Simulation summary

Within PBEsol, S(Se) (site 1 of 2) in a sheet of Sb₂Se₃ (1/18 substitution) (remark: doubtful: the result may have an error that comes from the set-up or the analysis) is found to have an ionization potential (IP) of 4.97 eV.
Within r2SCAN, the (100) facet of ScHfSn (space group P4/nmm) (10.5-Å-thick slab) is found to have a density of states N(E) averaged over approximately E_F ± 0.2 eV of 1.013 states/eV per atom.
The (11-20) surface of Ga2AlBAs4 (space group R3m) (5.8 Å film) was studied in HSE06, where its average nearest-neighbour interatomic distance equals 2.256 Å, its geometric slab thickness excluding atomic radii equals 4.622 Å and its shortest interatomic contact equals 1.750 Å.
Within v2-sregTM, Ti₃NbCo₄ (space group P4/mmm) is found to have a density of states N(E) averaged over approximately E_F ± 0.4 eV of 1.114 states/eV per atom.
The (112̄0) facet of Pt₃Ag (space group R3̄m) (6.9-Å-thick slab) was studied in EAM (force field), where its E_surf equals 2.12 J m-2.
Within r2SCAN, BeNaAgSnSe₄ (space group I4̄) is found to have an effective mass of electrons of 0.17 mₑ.
Within PBEsol+U, a neutral O vacancy (site 3 of 4) in BaLaNiBiO6 (space group Cm) (30-atom cell) is found to have a maximum site-projected spin moment of 1.672 Bohr magnetons.
Within rev-vdW-DF2, Au(Ge) in Ge₂As₂Te₅ (space group P3̄m1) (1/8 substitution) is found to have a calculated ε(lowest unoccupied) − ε(highest occupied) of 0.000 eV.
Within r2SCAN, neutral Rb(Au) in ordered Rb₀.₅K₁.₅AuP (space group Pm) (32-atom supercell, elemental reference states) is found to have an E_form of 2.17 eV.
Within HSE06, Br(F) (6-fold site) in CsNa₂F₃ (space group Immm) (1/15 substitution) is found to have an energy of substitution of 2.45 eV.
Within r²SCAN+rVV10, the (100) facet of ZrIrAs (space group Imm2) (8.3-Å-thick slab) is found to have a density of states N(E) averaged over approximately E_F ± 0.2 eV of 0.438 states/eV per atom.
Within optB88-vdW, the (001) facet of La₂IrRhB₂N₂ (space group P4̄m2) (7.5-Å-thick slab) is found to have an E_vac − E_F of 2.36 eV.